Simulation summary

| Crystal | Space group | System | Method | Result |
|---|---|---|---|---|
| La₃Zn₃Si₂ | Cmcm, no. 63 | - | r2SCAN | E_form -0.59 eV/atom |
| CsVWO₆ | Imma, no. 74 | - | HSE06 | computed minimum direct band gap 3.05 eV; computed band gap in the presence of spin-orbit coupling 2.85 eV |
| AuIn₁₇Se₂₇ | P1, no. 1 | - | HSE06 | computed electronic band gap 1.20 eV |
| CaTa4O11 | P6322 | Tc on Ta's site | the study of a defect (r2SCAN, against HSE06's band edges) | defect formation enthalpy at mid-gap EF under the growth conditions most favourable to the defect 0.62 eV |
| TiWRe₂ | Fm3̄m, no. 225 | - | r2SCAN | V/N 15.1 Å³ per atom |
| (100)-oriented CaSi₂B₂O₈ surface | P1̄, no. 2 | - | r2SCAN+rVV10 | surface energy per unit area 0.99 J/m^2 |
| Fe2Co2Ge | R-3m | (11-20) surface, slab: large | RPBE | energy of hydrogen adsorption with the revised Perdew–Burke–Ernzerhof (RPBE) functional -0.55 eV; energy of nitrogen adsorption with the revised Perdew–Burke–Ernzerhof (RPBE) functional -0.36 eV; RPBE adsorption energy of H relative to that of N -0.197 eV |
| Ti11Co4Ga9 | Cmmm | (010) surface | RPBE | energy of hydrogen adsorption with the revised Perdew–Burke–Ernzerhof (RPBE) functional -0.62 eV; adsorption energy of OH calculated with the RPBE functional -1.741 eV; RPBE ΔΔE_ads (H − OH) 1.13 eV |